gas-phase reaction TaH4 → TaH3 + H by ωB97M-V//PBE0-D3(BJ) (remark: not checked against measurements; spin-orbit coupling is treated only roughly) => bond dissociation enthalpy at 298 K 306.2 kJ/mol, G(products) − G(reactants) at 298 K and 1 bar 272 kJ/mol, G(products) − G(reactants) at 500 K and 1 bar 249 kJ/mol, G(products) − G(reactants) at 700 K and 1 bar 225 kJ/mol
gas-phase reaction ScCp3 → ScCp2 + Cp by r2SCAN-D4//PBE0-D3(BJ) (remark: not checked against measurements) => bond dissociation enthalpy at 298 K 291.0 kJ/mol
the gas-phase reaction Zr(NEt2)(OMe)3 → Zr(OMe)3 + NEt2 by PBE0-D3(BJ) (remark: not checked against measurements) => bond dissociation enthalpy at 298 K 337.9 kJ/mol, reaction entropy ΔSr (298 K, 1 bar) 195 J/(mol K)
gas-phase reaction SnEt2 → SnEt + Et by r2SCAN-D4//PBE0-D3(BJ) => bond dissociation enthalpy at 298 K 190.4 kJ/mol
gas-phase reaction TiEt(NMe2)3 → TiEt(NMe2)2 + NMe2 by PBE0-D3(BJ) (remark: not checked against measurements) => bond dissociation enthalpy at 298 K 327.2 kJ/mol, reaction entropy ΔSr (298 K, 1 bar) 204 J/(mol K)
the gas-phase reaction GaF3(CO) → GaF3 + CO by PBE0-D3(BJ) (remark: this method missed its lab check) => bond dissociation enthalpy at 298 K 49.7 kJ/mol, reaction entropy ΔSr (298 K, 1 bar) 127 J/(mol K)
gas-phase reaction Ru(CO)4(PMe3) → Ru(CO)3(PMe3) + CO by r2SCAN-D4//PBE0-D3(BJ) (remark: this method missed its lab check) => bond dissociation enthalpy at 298 K 162.8 kJ/mol
the gas-phase reaction Ca(acac)2 → Ca(acac) + acac, acac: acetylacetonato by ωB97M(2)//PBE0-D3(BJ) (remark: not checked against measurements) => bond dissociation enthalpy at 298 K 507.4 kJ/mol
gas-phase reaction TaCl4(NEtMe) → TaCl4 + NEtMe by ωB97M-V//PBE0-D3(BJ) (remark: not checked against measurements) => bond dissociation enthalpy at 298 K 298.3 kJ/mol, G(products) − G(reactants) at 298 K and 1 bar 241 kJ/mol, G(products) − G(reactants) at 500 K and 1 bar 202 kJ/mol, G(products) − G(reactants) at 700 K and 1 bar 165 kJ/mol
gas-phase reaction B(NMe2)(OH)2 → B(NMe2)(OH) + OH by ωB97M-V//PBE0-D3(BJ) (remark: not checked against measurements) => bond dissociation enthalpy at 298 K 602.4 kJ/mol, G(products) − G(reactants) at 298 K and 1 bar 554 kJ/mol, G(products) − G(reactants) at 500 K and 1 bar 520 kJ/mol, G(products) − G(reactants) at 700 K and 1 bar 486 kJ/mol
gas-phase reaction Co(allyl)(CO)3 → Co(CO)3 + allyl by CCSD(T)//PBE0-D3(BJ) (remark: not checked against measurements; a large T1 diagnostic; the program warned about an electronic state) => bond dissociation enthalpy at 298 K 279.3 kJ/mol
gas-phase reaction MoF5(NH2) → MoF5 + NH2 by CCSD(T)//PBE0-D3(BJ) (remark: not checked against measurements) => bond dissociation enthalpy at 298 K 221.7 kJ/mol
gas-phase reaction TaCl5(thf) → TaCl5 + THF, thf: tetrahydrofuran by ωB97M(2)//PBE0-D3(BJ) (remark: not checked against measurements) => bond dissociation enthalpy at 298 K 110.3 kJ/mol
gas-phase reaction PCl2(NMe2) → PCl2 + NMe2 by ωB97M-V//PBE0-D3(BJ) (remark: not checked against measurements) => bond dissociation enthalpy at 298 K 306.2 kJ/mol, G(products) − G(reactants) at 298 K and 1 bar 252 kJ/mol, G(products) − G(reactants) at 500 K and 1 bar 215 kJ/mol, G(products) − G(reactants) at 700 K and 1 bar 178 kJ/mol
gas-phase reaction SiHEt3 → SiHEt2 + Et by ωB97M(2)//PBE0-D3(BJ) => bond dissociation enthalpy at 298 K 370.0 kJ/mol
the gas-phase reaction GeF4(OH2) → GeF4 + H2O by r2SCAN-D4//PBE0-D3(BJ) (remark: not checked against measurements) => bond dissociation enthalpy at 298 K 34.6 kJ/mol
gas-phase reaction Sn(nPr)4 → Sn(nPr)3 + nPr by CCSD(T)//PBE0-D3(BJ) => bond dissociation enthalpy at 298 K 284.5 kJ/mol
gas-phase reaction Sr(allyl)2 → Sr(allyl) + allyl by PBE0-D3(BJ) (remark: not checked against measurements) => bond dissociation enthalpy at 298 K 226.1 kJ/mol, reaction entropy ΔSr (298 K, 1 bar) 169 J/(mol K)
the gas-phase reaction WCl4(OH)2 → WCl4(OH) + OH by CCSD(T)//PBE0-D3(BJ) (remark: not checked against measurements) => bond dissociation enthalpy at 298 K 290.8 kJ/mol
gas-phase reaction MoF2Cl3 → MoF2Cl2 + Cl by ωB97M-V//PBE0-D3(BJ) => bond dissociation enthalpy at 298 K 212.6 kJ/mol, G(products) − G(reactants) at 298 K and 1 bar 168 kJ/mol, G(products) − G(reactants) at 500 K and 1 bar 139 kJ/mol, G(products) − G(reactants) at 700 K and 1 bar 109 kJ/mol
gas-phase reaction SbCl3(OH2) → SbCl3 + H2O by ωB97M(2)//PBE0-D3(BJ) (remark: not checked against measurements; a ligand is only loosely held) => bond dissociation enthalpy at 298 K 27.6 kJ/mol
gas-phase reaction Zr(NMe2)3(acac) → Zr(NMe2)3 + acac, acac: acetylacetonato by PBE0-D3(BJ) (remark: not checked against measurements) => bond dissociation enthalpy at 298 K 489.3 kJ/mol, reaction entropy ΔSr (298 K, 1 bar) 219 J/(mol K)
gas-phase reaction TaCl5(NH3) → TaCl5 + NH3 by ωB97M(2)//PBE0-D3(BJ) (remark: not checked against measurements) => bond dissociation enthalpy at 298 K 118.8 kJ/mol
gas-phase reaction Ru(MeCp)2 → Ru(MeCp) + MeCp by PBE0-D3(BJ) (remark: not checked against measurements) => bond dissociation enthalpy at 298 K 565.6 kJ/mol, reaction entropy ΔSr (298 K, 1 bar) 231 J/(mol K)